Simulation summary

PBE0-D4//rev-vdW-DF2 predicts that gaseous Zn2Cl4 in the saturated vapor over solid ZnCl2 (framework structure, space group P21/c, 12 formula units per primitive cell) (remark: the same calculation in rev-vdW-DF2 missed its lab check on differences between like compounds; melting and decomposition are ignored) has a molar fraction at a saturation vapour pressure of 1 Torr of 0.0083.

r²SCAN-D4//rev-vdW-DF2 predicts that gaseous CuC5F6HN2 in the saturated vapor over solid Cu3(C5HF6N2)3 (C5HF6N2 has SMILES FC(F)(F)c1cc(C(F)(F)F)[n-]n1) (molecular crystal, space group P-1, Z = 2 in the primitive cell) (remark: the same calculation in rev-vdW-DF2 missed its lab check on differences between like compounds; melting and decomposition are ignored; this method overstates metal-organics' vapor pressures, on average over tenfold; a very soft mode may overstate the entropy and pressure) has a molar fraction at a saturation vapour pressure of 1 Torr of 2.4e-20.

PBE0-D4//rev-vdW-DF2 predicts that gaseous VOF3 in the saturated vapor over solid VOF3 (layered structure, space group P21/c, 4 formula units per primitive cell) (remark: the same calculation in rev-vdW-DF2 missed its lab check on differences between like compounds; melting and decomposition are ignored; the volume may be wrong, to judge by measurements) has a molar fraction at a saturation vapour pressure of 1 Torr of 1.

r²SCAN-D4//rev-vdW-DF2 predicts that gaseous Co2(CO)8 in the saturated vapor over solid Co2(CO)8 (molecular crystal, space group P21/m, Z = 4 in the primitive cell) (remark: the same calculation in rev-vdW-DF2 missed its lab check on differences between like compounds; melting and decomposition are ignored; this method overstates metal-organics' vapor pressures, on average over tenfold) has a molar fraction at a saturation vapour pressure of 1 Torr of 1.

r²SCAN-D4//rev-vdW-DF2 predicts that gaseous Re2(CO)10 in the saturated vapor over solid Re2(CO)10 (molecular crystal, space group C2/c, Z = 2 in the primitive cell) (remark: the same calculation in rev-vdW-DF2 missed its lab check on differences between like compounds; melting and decomposition are ignored; this method overstates metal-organics' vapor pressures, on average over tenfold) has a molar fraction at a saturation vapour pressure of 1 Torr of 1.

rev-vdW-DF2 gives gaseous Zn2(C6H12NS2)4 in the saturated vapor over solid Zn2(C6H12NS2)4 (C6H12NS2 has SMILES CCN(C(=S)[S-])C(C)C) (molecular crystal, space group P21/c, Z = 2 in the primitive cell) (remark: this method missed its lab check on differences between like compounds; melting and decomposition are ignored; this method overstates metal-organics' vapor pressures, on average over tenfold; this functional's sublimation energies depend on the pseudopotentials) a molar fraction at a saturation vapour pressure of 1 Torr of 1.2e-07.

r²SCAN-D4//rev-vdW-DF2 gives gaseous HfC8H24N4 in the saturated vapor over solid Hf2(NMe2)8 (molecular crystal, space group C2/c, Z = 2 in the primitive cell) (remark: the same calculation in rev-vdW-DF2 missed its lab check on differences between like compounds; melting and decomposition are ignored; this method overstates metal-organics' vapor pressures, on average over tenfold; a very soft mode may overstate the entropy and pressure) a molar fraction at a saturation vapour pressure of 1 Torr of 1.

r²SCAN+rVV10//rev-vdW-DF2 predicts that gaseous AlC4Cl2H10NO in the saturated vapor over solid Al2(dmae)2Cl4 (molecular solid, P21/c, 2 f.u. per primitive cell, assumed isostructural with the gallium analogue) (remark: the same calculation in rev-vdW-DF2 missed its lab check on differences between like compounds; melting and decomposition are ignored) has a molar fraction at a saturation vapour pressure of 1 Torr of 0.0026.

rev-vdW-DF2 gives gaseous CuC11H23N2O in the saturated vapor over solid Cu2(C11H23N2O)2 (C11H23N2O has SMILES CC(C)N=C([N-]C(C)C)OC(C)(C)C) (molecular crystal, space group Pbca, 4 formula units per primitive cell) (remark: this method missed its lab check on differences between like compounds; melting and decomposition are ignored; this method overstates metal-organics' vapor pressures, on average over tenfold; this functional's sublimation energies depend on the pseudopotentials) a molar fraction at a saturation vapour pressure of 1 Torr of 5.8e-19.

rev-vdW-DF2 gives gaseous AlC4H12N in the saturated vapor over solid Al2(NEt2)2H4 (molecular crystal, space group P21/c, Z = 2 in the primitive cell) (remark: this method missed its lab check on differences between like compounds; melting and decomposition are ignored; this method overstates metal-organics' vapor pressures, on average over tenfold; a very soft mode may overstate the entropy and pressure; this functional's sublimation energies depend on the pseudopotentials) a molar fraction at a saturation vapour pressure of 1 Torr of 3.6e-09.

r²SCAN+rVV10//rev-vdW-DF2 gives gaseous Zr2(C6H18N4Si)2(NMe2)4 in the saturated vapor over solid Zr2(C6H18N4Si)2(NMe2)4 (C6H18N4Si has SMILES CN(C)[Si]([N-2])(N(C)C)N(C)C) (molecular crystal, space group C2/c, 2 formula units per primitive cell) (remark: the same calculation in rev-vdW-DF2 missed its lab check on differences between like compounds; melting and decomposition are ignored) a molar fraction at a saturation vapour pressure of 1 Torr of 1.

r²SCAN+rVV10//rev-vdW-DF2 predicts that gaseous Cd2Cl4 in the saturated vapor over solid CdCl2 (layered structure, space group R-3m, 1 formula unit per primitive cell) (remark: the same calculation in rev-vdW-DF2 missed its lab check on differences between like compounds; melting and decomposition are ignored) has a molar fraction at a saturation vapour pressure of 1 Torr of 0.0043.

r²SCAN+rVV10//rev-vdW-DF2 gives gaseous Mo2O2Cl8 in the saturated vapor over solid Mo2O2Cl8 (P-1 molecular crystal with 1 formula unit in the primitive unit cell) (remark: the same calculation in rev-vdW-DF2 missed its lab check on differences between like compounds; melting and decomposition are ignored) a molar fraction at a saturation vapour pressure of 1 Torr of 6.5e-06.

PBE0-D4//rev-vdW-DF2 predicts that gaseous Zn2(C5Me5)2 in the saturated vapor over solid Zn2(C5Me5)2 (molecular crystal, space group P-1, Z = 2 in the primitive cell) (remark: the same calculation in rev-vdW-DF2 missed its lab check on differences between like compounds; melting and decomposition are ignored; this method overstates metal-organics' vapor pressures, on average over tenfold; a very soft mode may overstate the entropy and pressure) has a molar fraction at a saturation vapour pressure of 1 Torr of 1.

r²SCAN+rVV10//rev-vdW-DF2 gives gaseous Ga3(NMe2)3H6 in the saturated vapor over solid Ga3(NMe2)3H6 (molecular crystal, space group P21/c, 4 formula units per primitive cell) (remark: the same calculation in rev-vdW-DF2 missed its lab check on differences between like compounds; melting and decomposition are ignored) a molar fraction at a saturation vapour pressure of 1 Torr of 1.

r²SCAN-D4//rev-vdW-DF2 predicts that gaseous Ti2(C6H15NSi)2(NMe2)4 in the saturated vapor over solid Ti2(C6H15NSi)2(NMe2)4 (C6H15NSi has SMILES CC[Si]([N-2])(CC)CC) (molecular crystal, space group P21/c, Z = 2 in the primitive cell) (remark: the same calculation in rev-vdW-DF2 missed its lab check on differences between like compounds; melting and decomposition are ignored; this method overstates metal-organics' vapor pressures, on average over tenfold) has a molar fraction at a saturation vapour pressure of 1 Torr of 1.

r²SCAN+rVV10//rev-vdW-DF2 gives gaseous Rh4F20 in the saturated vapor over solid Rh4F20 (molecular crystal, space group P21/c, Z = 2 in the primitive cell) (remark: the same calculation in rev-vdW-DF2 missed its lab check on differences between like compounds; melting and decomposition are ignored; the crystal's vibrations may need more k-points; a free molecule has an imaginary mode; a free molecule's electronic state is unsure) a molar fraction at a saturation vapour pressure of 1 Torr of 1.

r²SCAN+rVV10//rev-vdW-DF2 gives gaseous Ti2(C6H18N4Si)2(NMe2)4 in the saturated vapor over solid Ti2(C6H18N4Si)2(NMe2)4 (C6H18N4Si has SMILES CN(C)[Si]([N-2])(N(C)C)N(C)C) (molecular crystal, space group P-1, 1 formula unit per primitive cell) (remark: the same calculation in rev-vdW-DF2 missed its lab check on differences between like compounds; melting and decomposition are ignored) a molar fraction at a saturation vapour pressure of 1 Torr of 1.

r²SCAN+rVV10//rev-vdW-DF2 gives gaseous GaC3Cl2H9OSi in the saturated vapor over solid Ga2(OSiMe3)2Cl4 (molecular crystal, space group P21/c, 2 formula units per primitive cell, hypothetical packing copied from the Al analogue) (remark: the same calculation in rev-vdW-DF2 missed its lab check on differences between like compounds; melting and decomposition are ignored) a molar fraction at a saturation vapour pressure of 1 Torr of 5.1e-12.

r²SCAN+rVV10//rev-vdW-DF2 gives gaseous CdC10H20N2S4 in the saturated vapor over solid Cd2(S2CNEt2)4 (molecular crystal, space group P21/c, Z = 2 in the primitive cell) (remark: the same calculation in rev-vdW-DF2 missed its lab check on differences between like compounds; melting and decomposition are ignored) a molar fraction at a saturation vapour pressure of 1 Torr of 1.

PBE0-D4//rev-vdW-DF2 predicts that gaseous Mo4F20 in the saturated vapor over solid Mo4F20 (C2/m molecular crystal with 1 formula unit in the primitive unit cell) (remark: the same calculation in rev-vdW-DF2 missed its lab check on differences between like compounds; melting and decomposition are ignored; the crystal's vibrations may need more k-points; a very soft mode may overstate the entropy and pressure) has a molar fraction at a saturation vapour pressure of 1 Torr of 1.

PBE0-D4//rev-vdW-DF2 predicts that gaseous AlC9H19N2 in the saturated vapor over solid Al2(C7H13N2)2(Me)4 (C7H13N2 has SMILES CC(C)[N-]C1=NCCC1) (molecular crystal, space group P21/c, Z = 2 in the primitive cell) (remark: the same calculation in rev-vdW-DF2 missed its lab check on differences between like compounds; melting and decomposition are ignored; this method overstates metal-organics' vapor pressures, on average over tenfold) has a molar fraction at a saturation vapour pressure of 1 Torr of 0.97.

r²SCAN+rVV10//rev-vdW-DF2 predicts that gaseous Zn2(C10H24N3O)2(Me)2 in the saturated vapor over solid Zn2(C10H24N3O)2(Me)2 (C10H24N3O has SMILES CN(C)CC([O-])(CN(C)C)CN(C)C) (molecular crystal, space group P21/c, 2 formula units per primitive cell) (remark: the same calculation in rev-vdW-DF2 missed its lab check on differences between like compounds; melting and decomposition are ignored) has a molar fraction at a saturation vapour pressure of 1 Torr of 0.76.

rev-vdW-DF2 gives gaseous AlC6H16NO in the saturated vapor over solid Al2(C2H6NO)2(Et)4 (C2H6NO has SMILES NCC[O-]) (molecular crystal, space group P21/c, Z = 2 in the primitive cell) (remark: this method missed its lab check on differences between like compounds; melting and decomposition are ignored; this method overstates metal-organics' vapor pressures, on average over tenfold; this functional's sublimation energies depend on the pseudopotentials) a molar fraction at a saturation vapour pressure of 1 Torr of 0.082.